DFT results

## pyrite-type SiP2 in Pa-3, r2SCAN structure
HSE06 + Boltzmann transport with a constant relaxation time results
remark: the same calculation in r2SCAN missed its lab check on Hall coefficients for a constant mean free path; the mean Hall coefficient's sign depends on the scattering that is assumed
ordinary weak-field Hall coefficient at 295 K (negative if electron-like): -11.1 ×10⁻¹⁰ m³/C

## LaAuIn in P-62m, r2SCAN structure
r2SCAN+SOC + Boltzmann transport with a constant mean free path results
remark: the same calculation in r2SCAN missed its lab check; so anisotropic that a polycrystal's value can lie far from the mean
ordinary weak-field Hall coefficient at 295 K (negative if electron-like) (field along a): 3.88 ×10⁻¹⁰ m³/C
ordinary weak-field Hall coefficient at 295 K (negative if electron-like) (field along c): 14.7 ×10⁻¹⁰ m³/C
ordinary weak-field Hall coefficient at 295 K (negative if electron-like) (averaged over directions): 7.47 ×10⁻¹⁰ m³/C